Computed values

The (210) facet of ScIrZnGa [F-43m] was studied in DFT-r2SCAN, where its γ_surf equals 1.18 J m-2.
The (10-10) facet of NaBaTaReO6 [P6_3mc] was studied in DFT-r2SCAN (remark: perhaps lowered by a distortion), where its γ_surf equals 1.24 J m-2.
Within DFT-r2SCAN, the (10-13) facet of Fe3Ga2Ge [P6/mmm] is found to have a γ_surf of 1.81 J m-2.
The (120) facet of LuFe4Si2 [Pnnm] was studied in DFT-r2SCAN, where its γ_surf equals 2.14 J m-2.
The (110) facet of LiMo4Co5Ge5 [I-4] (treated as non-magnetic) was studied in r2SCAN+rVV10 (remark: may be polar), where its γ_surf equals 2.59 J m-2.
The (102) surface of BiZr2O2 [I4/mmm] was studied in DFT-r2SCAN, where its γ_surf equals 1.05 J m-2.
The (11-26) facet of ScTi4Mn2 [R-3m] was studied in DFT-r2SCAN (remark: perhaps lowered by a distortion), where its γ_surf equals 1.81 J m-2.
Within DFT-r2SCAN, the (10-10) surface of Ti3V2Os3 [R-3m] is found to have a γ_surf of 3.08 J m-2.
The (100) facet of Ni2TiO4 [Fd-3m] was studied in r2SCAN+U (remark: may be polar), where its γ_surf equals 2.22 J m-2.
The (0001) surface of Y2Co3Ru [R-3m] was studied in DFT-r2SCAN, where its γ_surf equals 1.74 J m-2.
The (110) surface of CrSi [P213] was studied in DFT-r2SCAN, where its γ_surf equals 2.03 J m-2.
Within DFT-r2SCAN, the (001) facet of TiMnH [P4/nmm] is found to have a γ_surf of 1.65 J m-2.